Computed values

Ce2PdZnO6 [No. 148] by DFT (r2SCAN) -> largest spin moment on one atom 1.044 μB
RbCrF6 [No. 148], (0001) biaxial strain, ε = -2.4% by DFT (r2SCAN) -> largest spin moment on one atom 0.908 μB, energy relative to the unstrained cell 2.809 meV/atom, mean in-plane stress, positive in tension -1.361 GPa
ordered FeAl0.5Ga1.5 [No. 5] by DFT (PBEsol) -> largest spin moment on one atom 0.495 μB
alpha-manganese monoselenide by MGGAC (remark: not the ground state) -> largest spin moment on one atom 4.580 μB